NaBa2AgBr6 (R3, no. 146) was studied in DFT (r2SCAN) (remark: doubtful: two programs disagree under PBEsol), where its cell parameter along the c axis equals 19.91 Å.

Within DFT (PBEsol), Al5P4As (I-4m2, no. 119) is found to have a C13 of 63.82 GPa, a C33 of 122.9 GPa, a C44 of 57.64 GPa, a νH of 0.275, an estimated Vickers hardness (empirical correlation) of 6.709 GPa and a longitudinal wave speed cL in a polycrystal of 7.353 km/s.

KH2SI (Pmma, no. 51) was studied in mBEEF, where its atomic volume equals 31.6 Å³/atom.

Within DFT (PBEsol), Sr2Ni3AuZn4 (Amm2, no. 38) is found to have a K0 of 82 GPa.

Within hybrid DFT (HSE06), PbAgO2 (P4/mmm, no. 123) is found to have a formation energy per atom of -0.31 eV per atom.

Within MACE-MPA-0 (machine-learned potential), RhPt2Zn3 (P4/mmm, no. 123) is found to have an atomic volume of 14.3 Å³/atom.

Zr4Mo4Al3Ga (Amm2, no. 38) (+2.4% biaxial strain in the (001) plane, other dimensions held) was studied in PET-OMat-S (machine-learned potential), where its E_strained − E_unstrained equals 19.65 meV per atom and its average in-plane normal stress (+ tensile, − compressive) equals 6.850 GPa.

Y2NiZnSi2 (Pmm2, no. 25) was studied in PBEsol+DMFT, where its calculated bandgap equals 0.00 eV.